Simulation summary

According to ωB97X-D3(BJ), gaseous Ag(allyl)⁺ (doublet, cation of: (allyl)silver) has a shortest center-to-ligand Ag-C distance of 2.301 Å and a longest center-to-ligand Ag–C distance of 3.048 Å.
At the ωB97X-D3(BJ) level, gaseous AgCp (name: (cyclopentadienyl)silver) shows a shortest center-to-ligand Ag-C distance of 2.182 Å and a longest center-to-ligand Ag–C distance of 3.183 Å.